Computed values

the splitting of surface-bound Si2H6 into 2 surface-bound SiH3 fragments on molybdenum(110) with a pre-existing fluorine coverage of 7.1 atoms per nm² (1.12 nm² surface supercell) was studied in r2SCAN+rVV10//rev-vdW-DF2 (remark: the same calculation in rev-vdW-DF2 missed its lab check on clean surfaces' barriers; the layer rearranges into a higher form than its reference, and a lower one may exist; further bonds break past the saddle), where its energy of the activated complex relative to the reactant in the gas phase equals -2.71 eV. Within rev-vdW-DF2, CH3CH2OH* dissociation to CH2CH2OH* and H* on the Ru(0001) surface with 1.9 preadsorbed EtCp ligands per nm² (1.59 nm² surface supercell) (remark: this method missed its lab check on clean surfaces' barriers; any barrier to entering the layer is left out) is found to have an energy of the activated complex relative to the reactant in the gas phase of 0.24 eV. the reaction Ir(MeCp)(chd)* → Ir(chd)* + (MeCp)* on Ir(111) precovered with 1.2 (MeCp) per nm² (1.61 nm² cell, chd: 1,3-cyclohexadiene) was studied in optB88-vdW//rev-vdW-DF2 (remark: the same calculation in rev-vdW-DF2 missed its lab check on clean surfaces' barriers; the path may rise further; any barrier to entering the layer is left out; only an estimate, as no saddle converged), where its energy of the activated complex relative to the reactant in the gas phase equals 0.02 eV. Within RPBE//rev-vdW-DF2, the decomposition of adsorbed Si3H8 to adsorbed SiH3SiHSiH3 and adsorbed H on silicon-terminated C54 TiSi2(111) with 10.3 preadsorbed chlorine atoms per square nanometer (1.36 nm² surface supercell) (remark: the layer has a lower arrangement that the search missed; the surface itself rearranges; counts from the reactant's rearranged layer; the top may be too high, as its layer is in a higher form than the reactant's; may include a further rebuilding of the surface) is found to have an energy of the activated complex relative to the reactant in the gas phase of 3.16 eV. the reaction Rh(cod)(Cp)* → Rh(cod)* + (Cp)* on Rh(111) precovered with 5.1 H per nm² (1.57 nm² cell, cod: 1,5-cyclooctadiene) was studied in rev-vdW-DF2 (remark: this method missed its lab check on clean surfaces' barriers; the path may rise further; any barrier to entering the layer is left out; only an estimate, as no saddle converged), where its energy of the activated complex relative to the reactant in the gas phase equals -0.92 eV. bond cleavage in adsorbed SiCl3N(C(CH3)(NCH(CH3)2))(CH(CH3)2) yielding the adsorbates iPr-amd and SiCl3 on silicon-terminated CoSi2(111) (iPr-amd: N,N'-diisopropylacetamidinate) was studied in rev-vdW-DF2 (remark: this method missed its lab check; a lower path, on which other bonds change too, may exist), where its energy of the activated complex relative to the reactant in the gas phase equals 1.82 eV. the reaction Al(C2H5)3* → Al(C2H5)2* + C2H5* on Al/Ni-terminated NiAl(110) precovered with 2.1 CH2CHCH2 per nm² (0.94 nm² surface supercell) was studied in RPBE//rev-vdW-DF2 (remark: only an estimate, as no saddle converged), where its energy of the activated complex relative to the reactant in the gas phase equals 0.92 eV and its transition-state destabilization relative to the clean surface, both energies referenced to the gas (positive = less stable) equals 0.50 eV. SiF3I* → SiF3* + I* on the Si-terminated tetragonal MoSi2(112) surface was studied in RPBE//rev-vdW-DF2, where its energy of the activated complex relative to the reactant in the gas phase equals 0.62 eV. Within RPBE//rev-vdW-DF2, the reaction CpH* → (Cp)* + H* on Si-terminated TiSi(210) (axes b < c < a) (remark: the saddle is mainly another motion than the bond's breaking) is found to have an energy of the activated complex relative to the reactant in the gas phase of 0.45 eV.